## monoclinic Bi$_{12}$Sc$_{11}$InO$_{48}$ (C2, #5)
r2SCANh results
E$_f$: -2.1 eV per atom

## rhombohedral BiGaTe$_2$ (R3m, #160)
DFT-r2SCAN results
E$_f$: -0.2 eV per atom

## tetragonal Fe$_{47}$NiGe$_{16}$ (I4/mmm, #139)
DFT-r2SCAN results
E$_f$: -0.1 eV per atom

## monoclinic Mg$_{17}$Al$_{11}$Sn (Cm, #8)
DFT-r2SCAN results
E$_f$: 0.0 eV per atom

## triclinic InTi$_8$Nb$_8$Sb$_7$O$_{48}$ (P1, #1)
r2SCANh results
E$_f$: -2.6 eV per atom

## orthorhombic Hf$_3$AlC (Cmcm, #63)
DFT-r2SCAN results
E$_f$: -0.7 eV per atom

## tetragonal Sr$_2$NiIrO$_6$ (I4/m, #87)
DFT-r2SCAN results
E$_f$: -1.9 eV per atom

## Ca8NiCoNb8O24 (P-1), no spin
DFT-r2SCAN results
E$_f$: -2.8 eV per atom

## rhombohedral Pt$_3$Cd$_2$Ga (R-3m, #166)
DFT-r2SCAN results
E$_f$: -0.5 eV per atom

## monoclinic Sr$_8$Hf$_8$O$_{23}$(CO) (Pm, #6), no spin
DFT-r2SCAN results
E$_f$: -3.4 eV per atom

## orthorhombic Sr$_2$CdAs$_2$ (Cmc2$_1$, #36)
DFT-r2SCAN results
E$_f$: -1.2 eV per atom

## La17Bi6GaO36 (P1)
r2SCANh results
E$_f$: -3.0 eV per atom

## tetragonal CaPt$_2$Zn$_2$ (I4/mmm, #139)
r2SCAN+rVV10 results
E$_f$: -0.7 eV per atom

## cubic TiSnF$_6$ (Fm-3m, #225)
PBE0 results
E$_f$: -3.1 eV per atom

## Zr4AlN2 (Cmcm)
DFT-r2SCAN results
E$_f$: -1.3 eV per atom

## beta-MgMoO4 (C2/m)
r2SCAN0 results
E$_f$: -2.4 eV per atom
measured: formation enthalpy -329.9 kcal/mol (298 K)

## rhombohedral Bi$_{15}$Sc$_{16}$RhO$_{48}$ (R3, #146)
DFT-r2SCAN results
E$_f$: -2.5 eV per atom

## rhombohedral Hf$_4$NbC$_5$ (R-3m, #166)
DFT-r2SCAN results
E$_f$: -1.0 eV per atom

## orthorhombic Na$_2$AgAlP$_2$ (Cmce, #64)
r2SCAN+rVV10 results
E$_f$: -0.5 eV per atom

## MgAl6O10 (Cm)
DFT-HSE06 results
E$_f$: -3.1 eV per atom

## tetragonal Y$_2$AsSe (P4/mmm, #123)
DFT-r2SCAN results
E$_f$: -2.0 eV per atom

## trigonal K$_2$Cd$_3$SiP$_4$ (P-3m1, #164)
DFT-r2SCAN results
E$_f$: -0.4 eV per atom

## rhombohedral Mn$_4$Co$_8$Ga$_3$As (R-3m, #166)
DFT-r2SCAN results
E$_f$: -0.2 eV per atom

## hexagonal LiTaO$_2$ (P6$_3$/mmc, #194)
r2SCAN+rVV10 results
E$_f$: -2.6 eV per atom